First-principles data

Crystal  Symmetry  System  Functional  Lattice constant a [Å]  Lattice constant b [Å]  Lattice constant c [Å]  Mean distance from the doped site to its 3 nearest neighbours [Å]  Change in volume per atom [%]
Ga4TeSe3  P21/m  Sb-on-Te substitution, substituted fraction x = 1/4  r2SCAN+D3(BJ)  6.694  3.790  16.39  2.637  -0.781